## monoclinic ZrO2 (P21/c), interstitial N, charge +2, spin 1/2, about C1 symmetry, nucleus: O with 1 N at 1.35 Å and 3 Zr at 2.24 to 2.46 Å, 1.35 Å from the atom with the most spin
PBEsol on HSE06 geometries results
Fermi contact hyperfine coupling a_iso of ¹⁷O: -7.35 MHz
oxygen-17 anisotropic hyperfine constant b, defined by A∥ = a + 2b: -26.5 MHz
¹⁷O quadrupole coupling constant: -10.6 MHz
Voronoi spin population of the atom: 0.151 electrons

## (2×1)-reconstructed Si(100) carrying one H on every dimer atom, etch step (*O)2(*SiH)SiF + HF(g) → (*O)2SiF2 + *SiH2 (HF breaking the Si-Si dimer bond; O inserted in two of its back bonds), 1.18 nm² cell
rev-vdW-DF2//r2SCAN+rVV10 results
remark: not checked against measurements
ΔE_ads before reaction (negative if bound): -0.25 eV
reaction energy referenced to the separated reactants: -1.81 eV

## gas-phase dissociative ionization e⁻ + AsH(tBu) → As(tBu) + H⁺ + 2 e⁻
B2GP-PLYP-D3(BJ)//ωB97X-D3(BJ) results
remark: not checked against measurements
thermochemical threshold at 0 K: 16.42 eV

## wz-GaN:Sr,Zr with 12.5% Sr and 12.5% Zr as percentages of all cation sites, stress-free, one quasi-random Ga36Sr6Zr6N48 cell
r²SCAN results
remark: not checked against measurements
a-axis lattice constant: 3.343 Å
lattice constant c: 5.330 Å